Q: What does r2SCAN+rVV10 give for one Sr atom on free-standing monolayer h-BN with a four-atom hole (one N and its three neighbours) whose 6 rim atoms each carry one H (where it lands)?
A: The net Bader charge of Sr is 0.20 e, the Hirshfeld spin population of Sr, N↑ − N↓ is 0.00 μB, the total spin magnetic moment is 0.0 μB and the nearest-neighbour Sr–N distance is 2.90 Å.